First-principles data

| formula | symmetry | case | theory | remark | formation energy [eV] |
|---|---|---|---|---|---|
| Cr4AgZnS8 | I-4m2 | neutral Ag-on-Cr antisite, 28-atom cell, from the pure elements | vdW-DF-C09 | doubtful: it includes the strain energy of another functional's geometry | 2.8 |
| Zn$_4$S$_2$SeTe | P-4m2 | neutral Se vacancy defect (Vac$_{Se}$), 32-atom cell, from the pure elements | DFT-PBEsol | - | 3.6 |
| Sc$_2$MnS$_4$ | Fd-3m | neutral Sc vacancy defect (Vac$_{Sc}$), 28-atom cell, from the pure elements | DFT-r2SCAN | not the ground state | 8.6 |
| Ga$_6$PAs$_4$Sb | Pmm2 | neutral Ga vacancy defect (Vac$_{Ga}$) (site 4 of 6), 24-atom cell, from the pure elements | DFT-HSE06 | doubtful: it includes the strain energy of another functional's geometry | 4.0 |
| Y$_3$VO$_7$ | C222$_1$ | neutral Y vacancy defect (Va$_{Y}$) (6-fold site), 44-atom cell, from the pure elements | r2SCAN+rVV10 | - | 14.3 |
| Na$_2$Li$_2$HfO$_4$ | C2/m | neutral O vacancy defect (Vac$_{O}$) (4-fold site), 27-atom cell, from the pure elements | SevenNet-l3i5+D3(BJ) (machine-learned potential) | - | 6.8 |
| Hf$_3$Co$_2$NiSi$_3$ | P3m1 | neutral Si self-interstitial (Si$_{i}$), 36-atom cell, from the pure elements | DFT (LDA) | doubtful: it includes the strain energy of another functional's geometry | -1.5 |
| SnPt$_3$S$_3$Se$_5$ | Pm | neutral Sn-on-Pt antisite (Sn$_{Pt}$) (next to 3 S and 3 Se), 24-atom cell, from the pure elements | r2SCAN+D3(BJ) | - | -0.1 |
| HgZn3STe3 | P3m1 | neutral Te vacancy (next to 3 Hg and 1 Zn), 32-atom cell, from the pure elements | MS0 | doubtful: it includes the strain energy of another functional's geometry | 1.4 |
| LaPtGe$_2$ | P2$_1$/m | neutral La vacancy defect (Vac$_{La}$), 32-atom cell, from the pure elements | MACE-MPA-0 (machine-learned potential) | - | 4.0 |
| Sc$_4$Rh$_2$PtGa | R-3m | neutral Ga vacancy defect (Vac$_{Ga}$), 32-atom cell, from the pure elements | DFT-HSE06 | doubtful: it includes the strain energy of another functional's geometry | 1.2 |
| LaRhSiN | P4/nmm | neutral Si-on-Rh antisite (Si$_{Rh}$), 32-atom cell, from the pure elements | DFT-r2SCAN | - | 2.2 |